{"compound": "KScS2", "space_group": "P-3m1", "method": "DFT-r2SCAN", "remark": "without LO-TO splitting", "top optical phonon [cm-1]": 345}
{"compound": "WMoN", "space_group": "P4/nmm", "method": "SevenNet-0 (machine-learned potential)", "remark": "without LO-TO splitting", "top optical phonon [cm-1]": 651}
{"compound": "In2Al4P3As3", "space_group": "P3m1", "system": "-1% biaxial strain in the (0001) plane", "method": "PET-OMAD-S (machine-learned potential)", "remark": "without LO-TO splitting", "top optical phonon [cm-1]": 446}
{"compound": "LuMoO4I", "space_group": "C2/m", "method": "DFT-HSE06", "remark": "without LO-TO splitting", "top optical phonon [cm-1]": 983}